First-principles data

[DD-PBE0 on HSE06 geometries] wurtzite AlN [No. 186], Zn at the Al position next to a N vacancy defect, charge +1, spin 1/2, about Cs symmetry, nucleus: Al with 4 N at 1.88 to 1.91 Å, 2.99 Å from the atom with the most spin, mean of 2 alike (remark: the isotropic part lacks core polarization): ²⁷Al isotropic hyperfine coupling constant = 5.99 MHz, ²⁷Al anisotropic hyperfine constant b (A∥ = a + 2b) = 0.48 MHz